Simulation summary

formula  space group  method  result
trigonal TiMnAs₂  P3̄m1, No. 164  DFT-r2SCAN  worst-axis ρ_0λ 15.1 ×10⁻¹⁶ Ω m²; current spin polarisation P 22 %
triclinic C₁₄H₁₂N₆S₂  P1̄, No. 2  r²SCAN+rVV10 shifted to the HSE06 gap  direct absorption edge (α = 1 μm⁻¹) 3.24 eV; calculated offset of the absorption onset above the band gap 0.02 eV; direct absorption edge (α = 10 μm⁻¹) 3.24 eV; direct optical absorption coefficient α at λ = 589 nm 0.00 per μm; η_max of an ideal 0.5 μm thick solar cell (direct transitions only) 2.0 %